| Crystal | Symmetry | Functional | Result |
|---|---|---|---|
| VMn2Ru3 | P4/mmm | DFT-r2SCAN | field gradient Vzz (V) 0.79 ×10²¹ V/m²; field gradient's asymmetry (V) 0.00; quadrupole coupling size (V) 0.994 MHz; highest NQR line (V) 0.213 MHz; field gradient Vzz (Mn) 0.20 ×10²¹ V/m²; field gradient's asymmetry (Mn) 0.00 |
| MoRh3Zn2 | P4/mmm | DFT-r2SCAN | field gradient Vzz (Mo) 1.41 ×10²¹ V/m²; field gradient's asymmetry (Mo) 0.00; quadrupole coupling size (Mo) 0.748 MHz; highest NQR line (Mo) 0.224 MHz; field gradient Vzz (Zn) -0.40 ×10²¹ V/m²; field gradient's asymmetry (Zn) 0.00 |